DFT results

(110)-oriented Rb2TeO2F4 surface in No. 12, 20.7 Å film by vdW-DF3-opt1 -> calculated band gap E_g 3.17 eV
U2Sb2BiAs in No. 115 by DFT-PBEsol -> calculated band gap E_g 0.00 eV
TiNbSi4 in No. 12 by DFT-HSE06 -> calculated band gap E_g 0.00 eV
(010)-oriented K2SrCd2O4 surface in No. 12, 5.6 Å film by HISS -> calculated band gap E_g 3.34 eV
CaOCl in No. 12, two-dimensional crystal, 2 layers by HSE06+D3 -> calculated band gap E_g 5.18 eV
HfZrMoIr in No. 216 by DFT-HSE06 -> calculated band gap E_g 0.00 eV
V4CrTe4 in No. 87 by DFT-PBEsol (remark: doubtful: the gap is so narrow that the bands may be crossed or inverted) -> calculated band gap E_g 0.07 eV
(0001)-oriented AgCu2 surface in No. 151, 13.0 Å film by DFT-PBEsol -> calculated band gap E_g 0.00 eV
HfPtPb, (110)-oriented film, about 11 Å thick by DFT-PBEsol -> calculated band gap E_g 0.00 eV
Sn2GeTe3Se in No. 8 by DFT (LDA) -> calculated band gap E_g 0.00 eV
Ca2Mg2Cu in R-3m, (11-20) surface, 10.4 Å film by DFT-HSE06 -> calculated band gap E_g 0.00 eV
(100)-oriented CeNi2As2 surface in No. 129, 8.3 Å film by DFT-PBEsol -> calculated band gap E_g 0.00 eV